First-principles data

Task: estimate the RPBE result for Mg_2 cluster on the clean distorted cubic TaN(100) surface (minimum-energy configuration found, non-reacted with the surface) (remark: the same calculation in r2SCAN+rVV10 missed its lab check; a soft, vacancy-free slab, unlike the real crystal).
Answer: energy released per atom when isolated adatoms aggregate into the cluster (positive if exothermic) 0.26 eV, detachment energy of one atom to an isolated adatom 0.52 eV, formation energy per atom with respect to bulk metal 0.39 eV and average energy per atom needed to remove all atoms of the cluster from the surface to vacuum as free atoms 0.94 eV

Task: estimate the rev-vdW-DF2 result for a Rh cluster of 2 atoms on the Si(111) surface, each top Si site bearing a single CH3 (minimum-energy configuration found, non-reacted with the surface) (remark: the same calculation in r2SCAN+rVV10 missed its lab check; may include a change of the surface itself; an atom lies within the surface; includes the cost of raising sunken adatoms to the surface; rests on an intact structure that is metastable against reacting with the surface).
Answer: energy released per atom when isolated adatoms aggregate into the cluster (positive if exothermic) -2.42 eV and detachment energy of one atom to an isolated adatom -4.83 eV

Q: What does r2SCAN+rVV10 give for a 4-atom iridium nucleus on clean TiN(111) (Ti-terminated) (minimum-energy configuration found, non-reacted with the surface) (remark: this method missed its lab check; a larger cell may hold a lower, longer shape; the program warned about an electronic state; the slab's magnetism may be an artefact)?
A: The energy released per atom when isolated adatoms aggregate into the cluster (positive if exothermic) is 0.15 eV and the detachment energy of one atom to an isolated adatom is 0.29 eV.

Q: What does GGA-PBEsol give for Au_3 cluster supported on a WSe2 monolayer (minimum-energy configuration found, non-reacted with the surface) (remark: the same calculation in r2SCAN+rVV10 missed its lab check)?
A: The energy released per atom when isolated adatoms aggregate into the cluster (positive if exothermic) is 1.00 eV, the detachment energy of one atom to an isolated adatom is 1.11 eV, the formation energy per atom with respect to bulk metal is 1.72 eV and the average energy per atom needed to remove all atoms of the cluster from the surface to vacuum as free atoms is 2.01 eV.

Task: estimate the GGA-PBEsol result for Cu4 adsorbed on NH2-terminated α-cristobalite SiO2(101) with 4.9 groups per nm² (minimum-energy configuration found, non-reacted with the surface) (remark: the same calculation in r2SCAN+rVV10 missed its lab check; may include a change of the surface itself; the surface is metastable, as it has a lower form; the flat form isn't level).
Answer: energy released per atom when isolated adatoms aggregate into the cluster (positive if exothermic) 1.26 eV, detachment energy of one atom to an isolated adatom 1.89 eV, formation energy per atom with respect to bulk metal 1.76 eV, average energy per atom needed to remove all atoms of the cluster from the surface to vacuum as free atoms 2.32 eV and binding energy relative to separate adsorbed clusters of 2 and 2 atoms (positive if bound) 1.17 eV

Q: What does rev-vdW-DF2 give for Ru6 on S-deficient monolayer MoS2 (freestanding, one S vacancy per 16 top S sites) (minimum-energy configuration found, non-reacted with the surface) (remark: the same calculation in r2SCAN+rVV10 missed its lab check; each separated part has a vacancy of its own)?
A: The energy released per atom when isolated adatoms aggregate into the cluster (positive if exothermic) is 0.07 eV, the detachment energy of one atom to an isolated adatom is 0.30 eV and the binding energy relative to separate adsorbed clusters of 3 and 3 atoms (positive if bound) is 1.45 eV.

Task: estimate the GGA-PBEsol result for a supported Cu_3 cluster on bare α-Al2O3(0001) (minimum-energy configuration found, non-reacted with the surface) (remark: the same calculation in r2SCAN+rVV10 missed its lab check; the flat form isn't level).
Answer: energy released per atom when isolated adatoms aggregate into the cluster (positive if exothermic) 1.18 eV, detachment energy of one atom to an isolated adatom 1.28 eV, formation energy per atom with respect to bulk metal 1.69 eV and average energy per atom needed to remove all atoms of the cluster from the surface to vacuum as free atoms 2.38 eV

Task: estimate the RPBE result for a 6-atom Cu cluster on Ti(0001) (lowest form found, unreacted with the surface) (remark: the same calculation in r2SCAN+rVV10 missed its lab check; the slab's magnetism may be an artefact).
Answer: energy released per atom when isolated adatoms aggregate into the cluster (positive if exothermic) 0.20 eV, formation energy per atom with respect to bulk metal -0.19 eV, average energy per atom needed to remove all atoms of the cluster from the surface to vacuum as free atoms 3.23 eV, binding energy relative to separate adsorbed clusters of 4 and 2 atoms (positive if bound) 0.24 eV and binding energy relative to separate adsorbed clusters of 3 and 3 atoms (positive if bound) 0.35 eV

Task: estimate the HSE06+D3(BJ)//r2SCAN+rVV10 result for Co_4 cluster supported on a MoSe2 monolayer (minimum-energy configuration found, non-reacted with the surface) (remark: the same calculation in r2SCAN+rVV10 missed its lab check; rests on an intact structure that is metastable against reacting with the surface).
Answer: energy released per atom when isolated adatoms aggregate into the cluster (positive if exothermic) 0.65 eV, average energy per atom needed to remove all atoms of the cluster from the surface to vacuum as free atoms 1.86 eV and binding energy relative to separate adsorbed clusters of 2 and 2 atoms (positive if bound) 1.58 eV

Task: estimate the r2SCAN+rVV10 result for Co_3 cluster adsorbed on Ag(111) (minimum-energy configuration found, non-reacted with the surface) (remark: this method missed its lab check).
Answer: energy released per atom when isolated adatoms aggregate into the cluster (positive if exothermic) 0.46 eV, detachment energy of one atom to an isolated adatom 0.93 eV and average energy per atom needed to remove all atoms of the cluster from the surface to vacuum as free atoms 3.06 eV

Task: estimate the r2SCAN+rVV10 result for a 2-atom Cu cluster on the bare AlN(10-10) surface (minimum-energy configuration found, non-reacted with the surface) (remark: this method missed its lab check; the flat form isn't level).
Answer: energy released per atom when isolated adatoms aggregate into the cluster (positive if exothermic) 0.41 eV, detachment energy of one atom to an isolated adatom 0.82 eV, formation energy per atom with respect to bulk metal 1.23 eV and average energy per atom needed to remove all atoms of the cluster from the surface to vacuum as free atoms 2.90 eV

Q: What does r2SCAN+rVV10 give for a 3-atom Al nanocluster on Ru(0001) with O occupying 25% of the hcp hollows in a (2×2) superstructure (minimum-energy configuration found, non-reacted with the surface) (remark: this method missed its lab check; rests on an intact structure that is metastable against reacting with the surface; the slab's magnetism may be an artefact)?
A: The energy released per atom when isolated adatoms aggregate into the cluster (positive if exothermic) is 0.10 eV, the detachment energy of one atom to an isolated adatom is 0.32 eV, the formation energy per atom with respect to bulk metal is -0.47 eV and the average energy per atom needed to remove all atoms of the cluster from the surface to vacuum as free atoms is 4.21 eV.

Q: What does HSE06+D3(BJ)//r2SCAN+rVV10 give for a 4-atom Mo cluster on bare Si0.5Ge0.5(100), with buckled dimers (p(2×2)) (lowest form found, unreacted with the surface) (remark: the same calculation in r2SCAN+rVV10 missed its lab check; may include a change of the surface itself; an atom lies within the surface; a much lower form may have been missed; rests on an intact structure that is metastable against reacting with the surface; the program warned about an electronic state; the flat form isn't level)?
A: The energy released per atom when isolated adatoms aggregate into the cluster (positive if exothermic) is 0.79 eV, the average energy per atom needed to remove all atoms of the cluster from the surface to vacuum as free atoms is 4.38 eV and the binding energy relative to separate adsorbed clusters of 2 and 2 atoms (positive if bound) is 0.68 eV.

Q: What does rev-vdW-DF2 give for an adsorbed tungsten cluster of 4 atoms on clean monoclinic HfO2(-111) (minimum-energy configuration found, non-reacted with the surface) (remark: the same calculation in r2SCAN+rVV10 missed its lab check; rests on an intact structure that is metastable against reacting with the surface)?
A: The energy released per atom when isolated adatoms aggregate into the cluster (positive if exothermic) is 3.03 eV, the detachment energy of one atom to an isolated adatom is 4.53 eV and the binding energy relative to separate adsorbed clusters of 2 and 2 atoms (positive if bound) is 4.62 eV.

Q: What does r2SCAN+rVV10 give for a 4-atom Bi cluster on W(110) (lowest form found, unreacted with the surface) (remark: this method missed its lab check; a larger cell may hold a lower, longer shape)?
A: The energy released per atom when isolated adatoms aggregate into the cluster (positive if exothermic) is -0.11 eV, the detachment energy of one atom to an isolated adatom is -0.16 eV, the average energy per atom needed to remove all atoms of the cluster from the surface to vacuum as free atoms is 4.33 eV and the binding energy relative to separate adsorbed clusters of 2 and 2 atoms (positive if bound) is -0.20 eV.

Q: What does GGA-PBEsol give for Pt_3/W2N(001), tetragonal β-Mo2N prototype, unterminated (minimum-energy configuration found, non-reacted with the surface) (remark: the same calculation in r2SCAN+rVV10 missed its lab check; a much lower form may have been missed; rests on an intact structure that is metastable against reacting with the surface; the surface is metastable, as it has a lower form; the flat form isn't level)?
A: The energy released per atom when isolated adatoms aggregate into the cluster (positive if exothermic) is -0.28 eV, the detachment energy of one atom to an isolated adatom is 0.47 eV and the formation energy per atom with respect to bulk metal is -0.14 eV.

Q: What does RPBE give for a 3-atom Rh cluster on bare TaC(100) (lowest form found, unreacted with the surface) (remark: the same calculation in r2SCAN+rVV10 missed its lab check)?
A: The energy released per atom when isolated adatoms aggregate into the cluster (positive if exothermic) is 0.31 eV, the detachment energy of one atom to an isolated adatom is 0.49 eV, the formation energy per atom with respect to bulk metal is 0.44 eV and the average energy per atom needed to remove all atoms of the cluster from the surface to vacuum as free atoms is 4.55 eV.

Task: estimate the RPBE result for a 6-atom Cu cluster on the bare TiC(100) surface (minimum-energy configuration found, non-reacted with the surface) (remark: the same calculation in r2SCAN+rVV10 missed its lab check).
Answer: energy released per atom when isolated adatoms aggregate into the cluster (positive if exothermic) 0.67 eV, detachment energy of one atom to an isolated adatom 0.82 eV, formation energy per atom with respect to bulk metal 0.57 eV, average energy per atom needed to remove all atoms of the cluster from the surface to vacuum as free atoms 2.47 eV, binding energy relative to separate adsorbed clusters of 4 and 2 atoms (positive if bound) 0.99 eV and binding energy relative to separate adsorbed clusters of 3 and 3 atoms (positive if bound) 0.90 eV

Task: estimate the r2SCAN+rVV10 result for Ir_3 adsorbed on pristine rutile TiO2(110) (minimum-energy configuration found, non-reacted with the surface) (remark: this method missed its lab check; depends on the slab's thickness).
Answer: energy released per atom when isolated adatoms aggregate into the cluster (positive if exothermic) 1.78 eV, detachment energy of one atom to an isolated adatom 2.71 eV, formation energy per atom with respect to bulk metal 3.13 eV and average energy per atom needed to remove all atoms of the cluster from the surface to vacuum as free atoms 4.45 eV